Calculated properties

formula & symmetry & functional & remark & volume [Å3/atom] \\
\hline
tetragonal strontium manganese rhenium silicide (Sr4MnRe3Si4) & No. 121 & PBEsol & not the ground state & 23 \\
tetragonal cesium rubidium magnesium phosphide (CsRbMg2P2) & No. 99 & r2SCAN & - & 28 \\
Cd2Hg3STe4 & Cm & r2SCAN & - & 33 \\
orthorhombic Zr4N4BrClI2 & No. 42 & HSE06+D3 & - & 23 \\
orthorhombic CaSO & No. 44 & HSE06 & - & 18 \\
Pt4Cu & I4/m & optB86b-vdW & - & 15 \\
monoclinic CsTiTeSe & No. 9 & HSE06 & - & 40 \\
Fe3PtNi3 & I4mm & PET-OMat-S (machine-learned potential) & doubtful: it relaxed to a cell whose proportions differ from the given one's by over 8% & 12 \\